Simulation summary

We ran CCSD(T)//ωB97X-D3(BJ) on the abstraction SiH2I2(g) + NH2(g) → SiHI2(g) + NH3(g) and found that its reaction enthalpy at 298 K is -80.8 kJ/mol. We ran CCSD(T)//ωB97X-D3(BJ) on the formation of Ti(SiHCl2)Cl3 from TiCl4 and SiHCl via gas-phase insertion (remark: the same calculation in ωB97M-V missed its lab check on transition metals' reaction enthalpies) and found that its reaction enthalpy at 298 K is -120.8 kJ/mol. We ran PBE0-D3(BJ)//ωB97X-D3(BJ) on the gas-phase ligand exchange Ti(N(CH3)2)2Cl2 + Si2H6 → TiH(N(CH3)2)2Cl + SiH3SiH2Cl (remark: not checked against measurements) and found that its reaction enthalpy at 298 K is 109.2 kJ/mol. We ran ωB97M-V//ωB97X-D3(BJ) on the gas-phase protolysis GeH3OH + H2O → GeH2(OH)2 + H2 and found that its reaction enthalpy at 298 K is -34.4 kJ/mol, its Gibbs energy of reaction at 100 °C and 1 bar is -22.7 kJ/mol, its Gibbs energy of reaction at 200 °C and 1 bar is -20.1 kJ/mol, its Gibbs energy of reaction at 300 °C and 1 bar is -17.7 kJ/mol and its Gibbs energy of reaction at 400 °C and 1 bar is -15.7 kJ/mol. We ran PW6B95-D3(BJ)//ωB97X-D3(BJ) on the gas-phase ligand exchange NbBr5 + SiH2I2 → NbBr4I + SiH2BrI (remark: not checked against measurements) and found that its reaction enthalpy at 298 K is -4.2 kJ/mol. When the bimolecular gas-phase exchange BBr2CH2CH3 + Zn(C2H5)2 → BBr(CH2CH3)2 + Zn(C2H5)Br is calculated with CCSD(T)//ωB97X-D3(BJ) (remark: not checked against measurements), the reaction enthalpy at 298 K is -114.0 kJ/mol. When the bimolecular gas-phase exchange MoOCl3 + SiH2Cl2 → MoH(O)Cl2 + SiHCl3 is calculated with CCSD(T)//ωB97X-D3(BJ) (remark: not checked against measurements), the reaction enthalpy at 298 K is -8.0 kJ/mol. When IrF5I + HI → IrF4I2 + HF (gas-phase protonolysis) is calculated with ωB97M-V//ωB97X-D3(BJ) (remark: this method missed its lab check on transition metals' reaction enthalpies; a species has a lower, rearranged form; strong spin-orbit coupling is left out), the reaction enthalpy at 298 K is -95.8 kJ/mol, the Gibbs energy of reaction at 100 °C and 1 bar is -93.9 kJ/mol, the Gibbs energy of reaction at 200 °C and 1 bar is -92.6 kJ/mol, the Gibbs energy of reaction at 300 °C and 1 bar is -91.3 kJ/mol and the Gibbs energy of reaction at 400 °C and 1 bar is -89.8 kJ/mol. When TiBr3F + HF → TiBr2F2 + HBr (gas-phase protonolysis) is calculated with r2SCAN-D4//ωB97X-D3(BJ) (remark: the same calculation in ωB97M-V missed its lab check on transition metals' reaction enthalpies), the reaction enthalpy at 298 K is -28.0 kJ/mol. When Al(CH3)2F + HF → Al(CH3)F2 + CH4 (gas-phase protonolysis) is calculated with PW6B95-D3(BJ)//ωB97X-D3(BJ), the reaction enthalpy at 298 K is -187.5 kJ/mol. We ran ωB97M-V//ωB97X-D3(BJ) on the gas-phase protolysis TiCpCl3 + N2H4 → Ti(NH2NH)CpCl2 + HCl (remark: this method missed its lab check on transition metals' reaction enthalpies) and found that its reaction enthalpy at 298 K is 11.6 kJ/mol, its Gibbs energy of reaction at 100 °C and 1 bar is 27.3 kJ/mol, its Gibbs energy of reaction at 200 °C and 1 bar is 31.1 kJ/mol, its Gibbs energy of reaction at 300 °C and 1 bar is 34.7 kJ/mol and its Gibbs energy of reaction at 400 °C and 1 bar is 38.2 kJ/mol. When the gas-phase ligand exchange SiH(N(CH3)2)3 + Al(CH3)3 → SiH(CH3)(N(CH3)2)2 + Al(N(CH3)2)(CH3)2 is calculated with ωB97M-V//ωB97X-D3(BJ) (remark: not checked against measurements), the reaction enthalpy at 298 K is -26.1 kJ/mol, the Gibbs energy of reaction at 100 °C and 1 bar is -29.3 kJ/mol, the Gibbs energy of reaction at 200 °C and 1 bar is -30.6 kJ/mol, the Gibbs energy of reaction at 300 °C and 1 bar is -31.9 kJ/mol and the Gibbs energy of reaction at 400 °C and 1 bar is -33.3 kJ/mol.